Computed values

## NpPu2F11 [No. 72]
r²SCAN+U results
nearest-neighbour Pu–F distance: 2.21 Å
nearest-neighbour Np–F distance: 2.28 Å

## Y2VRu3 [No. 65]
r²SCAN results
nearest-neighbour V–Ru distance: 2.52 Å
nearest-neighbour Y–Ru distance: 2.74 Å

## Sc4Ni3Si [Pmm2]
r²SCAN results
nearest-neighbour Ni–Si distance: 2.42 Å
Ni–Ni nearest-neighbor distance: 2.48 Å
nearest-neighbour Sc–Ni distance: 2.66 Å

## Pd9Cu2Zn [No. 123]
r²SCAN results
nearest-neighbour Pd–Cu distance: 2.71 Å
Pd–Pd nearest-neighbor distance: 2.71 Å
nearest-neighbour Pd–Zn distance: 2.72 Å

## Rb8Ga5H15 [No. 203]
r²SCAN results
nearest-neighbour Ga–H distance: 1.63 Å
Ga–Ga nearest-neighbor distance: 2.46 Å
nearest-neighbour Rb–H distance: 2.85 Å

## Cr3IrB3 [No. 63]
r²SCAN results
B–B nearest-neighbor distance: 1.74 Å
nearest-neighbour Cr–B distance: 2.15 Å
nearest-neighbour Ir–B distance: 2.15 Å

## Hf2Zn2Al [P4/mbm]
r²SCAN results
Zn–Zn nearest-neighbor distance: 2.42 Å
nearest-neighbour Zn–Al distance: 2.54 Å
nearest-neighbour Hf–Zn distance: 2.76 Å

## Cr4MnAl [P4/mmm]
r²SCAN results
Cr–Cr nearest-neighbor distance: 2.55 Å
nearest-neighbour Cr–Mn distance: 2.62 Å
nearest-neighbour Cr–Al distance: 2.64 Å

## Rb2PuHfTe4 [No. 10]
r²SCAN+rVV10 results
nearest-neighbour Hf–Te distance: 2.94 Å
nearest-neighbour Pu–Te distance: 3.14 Å
nearest-neighbour Rb–Te distance: 3.52 Å

## GaSbO3 [No. 148]
r²SCAN+rVV10 results
nearest-neighbour Ga–O distance: 1.97 Å
nearest-neighbour Sb–O distance: 1.98 Å

## HfRh6Si4 [No. 187]
r²SCAN results
nearest-neighbour Rh–Si distance: 2.36 Å
nearest-neighbour Hf–Rh distance: 2.98 Å

## GeTe3 [Pmm2]
r²SCAN+rVV10 results
nearest-neighbour Ge–Te distance: 2.83 Å
Te–Te nearest-neighbor distance: 3.09 Å

## La5As4Se [No. 71]
r²SCAN+rVV10 results
nearest-neighbour La–As distance: 3.02 Å
nearest-neighbour La–Se distance: 3.08 Å

## YMn3Al9 [No. 12]
r²SCAN results
nearest-neighbour Mn–Al distance: 2.55 Å
nearest-neighbour Y–Al distance: 3.11 Å

## La2Pd4GeAs3 [No. 115]
r²SCAN results
nearest-neighbour Pd–As distance: 2.47 Å
nearest-neighbour Pd–Ge distance: 2.53 Å
nearest-neighbour La–As distance: 3.32 Å

## Rb3Ce(AsO4)2 [No. 164]
r²SCAN+U results
nearest-neighbour As–O distance: 1.65 Å
nearest-neighbour Ce–O distance: 2.36 Å
nearest-neighbour Rb–O distance: 2.67 Å

## Ba2GaSiP [No. 11]
r²SCAN+rVV10 results
nearest-neighbour Ga–P distance: 2.29 Å
nearest-neighbour Ga–Si distance: 2.50 Å
nearest-neighbour Ba–P distance: 3.07 Å

## C17H12ClNO5 [No. 2]
r²SCAN+rVV10 results
nearest-neighbour C–H distance: 1.08 Å
nearest-neighbour C–O distance: 1.21 Å
C–C nearest-neighbor distance: 1.37 Å
nearest-neighbour C–N distance: 1.38 Å
nearest-neighbour C–Cl distance: 1.74 Å

## BaGa2Si2O8 [No. 15]
r²SCAN results
nearest-neighbour Si–O distance: 1.61 Å
nearest-neighbour Ga–O distance: 1.80 Å
nearest-neighbour Ba–O distance: 2.63 Å

## RbAlH2 [No. 62]
r²SCAN results
nearest-neighbour Al–H distance: 1.68 Å
nearest-neighbour Rb–H distance: 2.92 Å

## Zr2Ni9Ge [No. 123]
r²SCAN results
nearest-neighbour Ni–Ge distance: 2.48 Å
Ni–Ni nearest-neighbor distance: 2.48 Å
nearest-neighbour Zr–Ni distance: 2.60 Å

## KTlPdBr6 [No. 5]
r²SCAN+rVV10 results
nearest-neighbour Pd–Br distance: 2.43 Å
nearest-neighbour Tl–Br distance: 2.63 Å
nearest-neighbour K–Br distance: 3.19 Å

## Ba3SbP [Cmmm]
r²SCAN+rVV10 results
nearest-neighbour Ba–P distance: 3.14 Å
nearest-neighbour Ba–Sb distance: 3.43 Å

## KLiPaS3 [No. 11]
r²SCAN+rVV10 results
nearest-neighbour Li–S distance: 2.41 Å
nearest-neighbour Pa–S distance: 2.65 Å
nearest-neighbour K–S distance: 3.29 Å

## NaHfO(PO4) [No. 15]
r²SCAN results
nearest-neighbour P–O distance: 1.54 Å
nearest-neighbour Hf–O distance: 1.98 Å
nearest-neighbour Na–O distance: 2.19 Å

## ZrNb2Sb [No. 63]
r²SCAN results
nearest-neighbour Nb–Sb distance: 2.83 Å
Nb–Nb nearest-neighbor distance: 2.85 Å
nearest-neighbour Zr–Sb distance: 2.93 Å

## Ir9In5B4 [No. 189]
r²SCAN results
nearest-neighbour Ir–B distance: 2.10 Å
nearest-neighbour Ir–In distance: 2.68 Å

## Tl8TeI3Cl3 [No. 166]
r²SCAN+rVV10 results
nearest-neighbour Tl–Cl distance: 3.15 Å
nearest-neighbour Tl–Te distance: 3.27 Å
nearest-neighbour Tl–I distance: 3.44 Å

## C13H8CuN7S [No. 11]
r²SCAN+rVV10 results
nearest-neighbour C–H distance: 1.08 Å
nearest-neighbour C–N distance: 1.17 Å
N–N nearest-neighbor distance: 1.31 Å
C–C nearest-neighbor distance: 1.38 Å
nearest-neighbour C–S distance: 1.64 Å
nearest-neighbour Cu–N distance: 1.90 Å

## Ni5ZnAl2 [No. 139]
r²SCAN results
nearest-neighbour Ni–Al distance: 2.43 Å
Ni–Ni nearest-neighbor distance: 2.45 Å
nearest-neighbour Ni–Zn distance: 2.45 Å

## C15H17Cl2NO2 [No. 2]
r²SCAN+rVV10 results
nearest-neighbour C–H distance: 1.08 Å
nearest-neighbour C–O distance: 1.21 Å
C–C nearest-neighbor distance: 1.38 Å
nearest-neighbour C–N distance: 1.46 Å
nearest-neighbour C–Cl distance: 1.73 Å

## Ba3LaIrO6 [No. 167]
r²SCAN results
nearest-neighbour Ir–O distance: 2.13 Å
nearest-neighbour La–O distance: 2.42 Å
nearest-neighbour Ba–O distance: 2.73 Å